When Lu₂C (#166) is calculated with r²SCAN+D4, the surface energy weighted by Wulff facet area fractions is 1.22 J m-2, the flatness of the equilibrium crystal habit is 1.26, the elongation ratio of the Wulff shape is 1 and the E_f of a 5 nm nanoparticle is -0.274 eV/atom.

When Ti₃Ru₆AlGe₂ (#71) is calculated with r2SCAN, the bulk modulus B0 is 242 GPa.

We ran r2SCAN on MoSi₂N₄ (#194) and found that its shear modulus of elasticity is 80 GPa and its elastic modulus is 193 GPa.

We ran r2SCAN on MnRh₃Ga₄ (#139) and found that its maximum local moment m_max is 3.28 μB, its magnetic polarization J is 0.00 T, its spin polarization ratio at the Fermi energy (absolute value) is 0.00 % and its ferromagnetic stabilization energy relative to the lowest competing magnetic order is -97 meV per magnetic atom.

We ran r2SCAN on Sc₂MoGaC₂ (#194) and found that its cell volume per atom is 14.1 Å^3/atom.

When the (211) surface of PdAl2 (Fm-3m) is calculated with r2SCAN, the work function Φ is 4.19 eV.

We ran HSE06 on B-type Sc₂O₃ and found that its theoretical minimum direct band gap is 5.55 eV, its ρ is 4.15 g/cm³ and its energy relative to competing phases is 80 meV atom⁻¹. In the lab, Sc2O3 (C2/m) shows a density of 4.163 g/cm³ (monoclinic). In the lab, Sc2O3 (cubic, Ia-3) shows a band gap of 6.0 eV.

We ran r²SCAN+rVV10 on SrBi₂O₄ (#12) and found that its formation energy from the elements is -1.90 eV/atom.

We ran r2SCAN on La₃BiO₃ (#12) and found that its net spin moment is 0.00 μ_B/atom.

We ran HSE06 on a neutral Se vacancy in Li4AgGaAs2Se (Cccm) and found that its change in net magnetic moment per vacancy is 0.00 μB.

We ran r2SCAN on CsPb26Se26Br (Fm-3m) and found that its cell volume per atom is 30.1 Å^3/atom.

When Cs₄HgBr₃ (#123) is calculated with r²SCAN+rVV10, the formation energy from the elements is -1.57 eV/atom.